formula & symmetry & theory & valence-band separation Ev1 − Ev2 [eV] \\
\hline
Au1 Ba1 Te3 Y1 & Cmcm, No. 63 & r2SCAN+rVV10 & 0.08 \\
K2Pt(CN)4Cl2 & P21/c & r2SCAN & 0.08 \\
Na3Tl3HgCl8 & R-3m & r2SCAN+rVV10 & 0.24 \\
Ag3 Bi2 K2 Rb1 & R-3m, No. 166 & r2SCAN+rVV10 & 0.00 \\
Br4 K1 S1 Ta1 & C2, No. 5 & r2SCAN+rVV10 & 0.02 \\
Bi1 Dy2 Na3 Te6 & C2/m, No. 12 & r2SCAN+rVV10 & 0.00 \\
As2 Cs2 Ga2 O1 & C2/m, No. 12 & r2SCAN+rVV10 & 0.00 \\
BaSr2(BO3)2 & C2/m & r2SCAN & 0.15 \\
F1 La1 Mo1 O4 & C2/m, No. 12 & r2SCAN & 0.11 \\
C9H10BF3N3P & P21 & r2SCAN+rVV10 & 0.00 \\
γ-Li3VO4 & - & r2SCAN & 0.00 \\
Ag1 Cl8 Na2 Pa1 & P2/m, No. 10 & r2SCAN+rVV10 & 0.54 \\
Ba2 Li2 P1 Sb1 & P-6m2, No. 187 & r2SCAN+rVV10 & 0.00 \\
Cd1 Ge2 O8 Ra3 & P-3m1, No. 164 & r2SCAN & 0.00 \\
CaSeO3·6H2O & R3, No. 146 & r2SCAN+rVV10 & 0.42 \\
Cs1 F6 Pb2 Rb1 & Amm2, No. 38 & r2SCAN & 1.06 \\